DFT results

Crystal; Symmetry; experimental value; Method; Modulus of elasticity in shear [GPa]; Young's modulus E [GPa]
Cu2ZnGeTe3S; Cm; -; r2SCAN; 28; 73
HfZr3O; P-1; -; r2SCAN; 66; 170
Fe3B4; Immm; -; r2SCAN; 163; 405
SnTe5; C2; -; r2SCAN+rVV10; 9; 24
Gd3InO6; Ia-3; -; r2SCAN; 54; 144
LaPd4Sb2; P42/mnm; -; r2SCAN; 38; 103
Sr4PtCu3; Pmm2; -; PBEsol; 20; 50
Y6N5; C2/m; -; r2SCAN; 102; 247
In2BiAs; I-42d; -; r2SCAN+rVV10; 22; 57
Cu3Au-type LiAu3; -; -; r2SCAN; 24; 66
Ti3SnO8; P2; -; r2SCAN; 92; 242
Y2NiAu; Amm2; -; r2SCAN; 27; 72
CsYCdSe3; Cmcm; -; r2SCAN+rVV10; 18; 44
LiCu6; R-3; -; r2SCAN; 50; 133
AgMg3Se4; Pm-3m; -; r2SCAN+rVV10; 42; 105
Ni2Se; Cmcm; -; r2SCAN; 25; 60
CdAs2 (cadmium diarsenide); I4122; -; r2SCAN; 22; 56
LuNbN2; Pnma; -; r2SCAN; 147; 363
Sc2Nb3Ge3; Amm2; -; r2SCAN; 81; 204
Ca2W3O8; Cm; -; r2SCAN+U; 61; 161
MnSnO4; I41md; -; r2SCAN; 102; 264
Ba2MnTeO6; Fm-3m; -; r2SCAN+U; 70; 177
Sc3PdAl3Si2; P-62m; -; r2SCAN; 77; 190
molybdenite (molybdenum disulfide); P63/mmc; Young's modulus = 200 GPa (bulk, approximate); r2SCAN+rVV10; 40; 97
KNaTiO3; C2/c; -; r2SCAN; 30; 79
DyZn5; P6/mmm; -; r2SCAN; 57; 142
LiScVO4; Imma; -; r2SCAN; 73; 181
Na2Ni7O14; P-1; -; r2SCAN+U; 40; 100
CuTiO3; P-1; -; r2SCAN+U; 69; 179
Ba10Sb4O3; I4/mmm; -; r2SCAN; 21; 54
CuAlTeS; Cc; -; r2SCAN+rVV10; 32; 84
CaSnN2; Pna21; -; r2SCAN; 37; 99